{"compound": "LiBa2CuP2(11-20) surface", "space_group": "No. 187", "system": "film thickness 4.3 Å", "method": "hybrid DFT (HSE06)", "calculated smallest direct gap [eV]": 1.028}
{"compound": "wurtzstannite Cu2MnGeSe4", "system": "neutral missing Ge atom (v(Ge)), 32-atom supercell", "method": "PBEsol+DMFT", "largest lasting moment of a d shell in the paramagnet [μB]": 4.714, "largest instantaneous moment of a d shell [μB]": 4.747}
{"compound": "Ga2B4As3Sb3", "space_group": "No. 156", "system": "Si substitutional on B (Si(B)) (site 3 of 4), on 1 of 12 sublattice sites", "method": "PET-MAD-S 1.6 (machine-learned potential)", "substitution energy [eV]": 0.3}
{"compound": "RhCoP", "space_group": "P4/nmm", "system": "(100) surface, 19.2 Å film", "method": "DFT (r2SCAN)", "work function [eV]": 5.0}
{"compound": "PbPo", "space_group": "Fm-3m", "system": "(110) surface, 9.3 Å film", "method": "DFT (r2SCAN)", "mean distance to the nearest neighbour [Å]": 3.132, "distance between the film's outermost nuclei [Å]": 7.553, "shortest distance between two atoms [Å]": 3.125}
{"compound": "NbPt3Al2", "space_group": "No. 123", "method": "hybrid DFT (HSE06)", "remark": "doubtful: it includes the strain energy of another functional's geometry", "formation energy [eV/atom]": -1.0}
{"compound": "Te (tellurium)", "space_group": "No. 221", "system": "(001) surface plane, film thickness 13.0 Å", "method": "DFT (r2SCAN)", "density of states within about 0.2 eV of the Fermi level [states/eV per atom]": 0.516}
{"compound": "UCoAs2(100) surface", "space_group": "No. 129", "system": "film thickness 7.8 Å", "method": "DFT (PBEsol)", "work function [eV]": 4.1}